First-principles data

At the DFT-r2SCAN level, W at the Σ3 (112)[1-10] symmetric tilt grain boundary in fcc Rh (one solute atom per 0.71 nm²) (remark: not checked against measurements) shows an E_seg^FS (substitutional site in bulk Rh → most stable site on either fracture surface, negative = bound) of -0.23 eV.